Calculated properties

Formula  System  Theory  Remark  Result
Ir(acac)3 adsorbed on the Ir(211) surface  acac: acetylacetonate  rev-vdW-DF2  -  shortest C-Ir distance (adsorbate C, surface Ir) 2.15 Å; shortest O-Ir distance (adsorbate O, surface Ir) 2.08 Å; max. C-C bond length (adsorbate) 1.50 Å; longest Ir-O bond length in the adsorbate 2.04 Å; longest C-O bond length in the adsorbate 1.41 Å
Al(CH₃CH(CH₂)CH₃)3F* on IrAl(110) with mixed Al/Ir termination  -  rev-vdW-DF2  a bond is so stretched that an adsorbate may be little more than its pieces  shortest C-Ir distance (adsorbate C, surface Ir) 2.20 Å; shortest F-Al distance (adsorbate F, surface Al) 1.95 Å; max. C-C bond length (adsorbate) 1.54 Å; r(Al–C) within the adsorbate 1.97 Å; r(Al–F) within the adsorbate 1.77 Å